Simulation summary

SrNiF6 in R-3m, rhombohedral, -4.5% biaxial strain parallel to (11-20) by r²SCAN -> relative change in the (11-20) interplanar spacing 4.407 %
ordered Cd0.4Zn0.6S0.2Se0.8 in R3m, rhombohedral, -4.5% biaxial strain parallel to (11-20) by HSE06 -> relative change in the (11-20) interplanar spacing 4.317 %
ordered Mg0.5Hg0.5S0.75Se0.25 in R3m, rhombohedral, -3% biaxial strain parallel to (11-20) by HSE06 -> relative change in the (11-20) interplanar spacing 2.949 %
Pb2MgSnTe4 in R3m, rhombohedral, -2% biaxial strain parallel to (11-20) by HSE06 -> relative change in the (11-20) interplanar spacing 1.668 %
LiNbO2 in P6_3/mmc, hexagonal, +1.6% biaxial strain parallel to (11-20) by r²SCAN -> relative change in the (11-20) interplanar spacing -0.574 %
HfTaGaC in P-3m1, trigonal, +1% biaxial strain parallel to (11-20) by r²SCAN -> relative change in the (11-20) interplanar spacing -0.554 %
h-MgO in P6_3/mmc, hexagonal, -1.5% biaxial strain parallel to (11-20) by r²SCAN -> relative change in the (11-20) interplanar spacing 1.691 %
LaInSi2 in P-3m1, -1.5% biaxial strain in the (11-20) plane by r²SCAN -> relative change in the (11-20) interplanar spacing 1.264 %